First-principles data

Ba2Ga2SiO7 (P2_1) by r²SCAN -> b-axis hole effective mass 2.9 m_e
MnSc2S4 (C2/m) by r²SCAN -> b-axis hole effective mass 1.7 m_e, hole mass 7° off the c-axis 1.8 m_e, mh* (7° from a*) 2.2 m_e
BaMgCrF7 (P2_1/c) by r2SCAN+U -> effective hole mass 10° away from the [101] direction 45 m_e
GdAgO2 (P63/mmc) by r²SCAN -> effective hole mass parallel to the ab plane 2.6 m_e, hole effective mass along the c axis 7.0 m_e
KPb2LaSe4 (P2/m) by r2SCAN+rVV10 -> mh* (6° from a*) 0.52 m_e, hole mass 6° off the c-axis 0.93 m_e, b-axis hole effective mass 1.6 m_e
Cs4TeO5 (I4) by r²SCAN -> effective hole mass parallel to the ab plane 49 m_e
Ca2MgSbAs (Cmc2_1) by r2SCAN+rVV10 -> a-axis hole mass mh,a 0.65 m_e, b-axis hole effective mass 1.1 m_e, hole effective mass along the c axis 1.9 m_e
Cs3LiMg2Br8 (P-3m1) by r2SCAN+rVV10 -> effective hole mass parallel to the ab plane 3.7 m_e, hole effective mass along the c axis 41 m_e
Np2H2Br3Cl (P3m1) by r2SCAN+rVV10 -> effective hole mass parallel to the ab plane 26 m_e
Tl(BF4)F (P-1) by r²SCAN -> hole eff. mass (3° from a) 1.4 m_e, effective hole mass 7° away from the [01−1] direction 4.4 m_e, effective hole mass 9° away from the [011] direction 45 m_e
CmS2 (P21/c) by r²SCAN -> hole effective mass along the c axis 0.24 m_e, b-axis hole effective mass 0.47 m_e, a-axis hole mass mh,a 6.8 m_e
NaUO2(CO3) (Pmn21) by r2SCAN+U -> a-axis hole mass mh,a 31 m_e, b-axis hole effective mass 41 m_e
KTl3(SeO3)2 (C2/m) by r²SCAN -> mh* (2° from c*) 0.76 m_e, hole eff. mass (2° from a) 1.8 m_e, b-axis hole effective mass 6.0 m_e
C20H16O2 (P-1) by r2SCAN+rVV10 -> effective hole mass 26° away from the [1−1−1] direction 7.0 m_e, effective hole mass 5° away from the [01−1] direction 11 m_e, mh* (8° from a*) 48 m_e
C8H8CuN2O6 (P2_1/c) by r2SCAN+rVV10 -> a-axis hole mass mh,a 25 m_e
BaSr2AlO4F (I4/mcm) by r²SCAN -> effective hole mass parallel to the ab plane 2.5 m_e, hole effective mass along the c axis 1.6 m_e